{"compound": "Mn at the Σ5 (210)[001] symmetric tilt grain boundary in fcc Cu", "system": "occupying Cu lattice sites, 7.0 solutes per nm²", "method": "LDA + Landauer transport", "remark": "the same calculation in r2SCAN missed its lab check on pure metals' clean boundaries; what a magnetic solute adds depends strongly on the functional; may not be converged", "segregation-induced change in GB specific resistance [fΩ m²]": 0.225, "specific resistance [fΩ m²]": 0.361, "mean reflection coefficient for electrons [%]": 29.5, "area-normalised Landauer conductance, G/A [×10¹⁵ S/m²]": 0.8175}